Computed values

## Cd3HgSb4AsP3 [Cm]
SOGGA results
volume per atom: 23 A^3/atom

## In2Ga2AlP5 [Imm2]
HSE06 hybrid DFT results
volume per atom: 22 A^3/atom

## ordered MgS0.5Te0.5 [#122], external pressure of 1 GPa
PET-OMAD-S+D3(BJ) (machine-learned potential) results
volume per atom: 26 A^3/atom

## ordered Cd0.5Hg0.5Te [#25]
r2SCAN meta-GGA results
volume per atom: 35 A^3/atom

## NaAgC2 [#123]
r2SCAN meta-GGA results
volume per atom: 18 A^3/atom

## Ca2In3GaTe8 [#6], (010) biaxial strain, ε = +1.2%
optPBE-vdW results
volume per atom: 35 A^3/atom

## vanadium monoarsenide [#109]
DFT-LDA results
volume per atom: 14 A^3/atom

## Rb2PdF2IBr [#6]
r2SCAN meta-GGA results
volume per atom: 29 A^3/atom

## Ba2CaPbTe4 [#10]
optPBE-vdW results
volume per atom: 39 A^3/atom

## InGaSTe [Pm], +1% biaxial strain in the (001) plane
DFT-LDA results
volume per atom: 26 A^3/atom

## Nb4ZnAlC2 [#187]
N12 results
volume per atom: 14 A^3/atom

## Y2In2Se5S [Cm], -4.5% uniaxial strain along [001]
r2SCAN+D3(BJ) results
volume per atom: 28 A^3/atom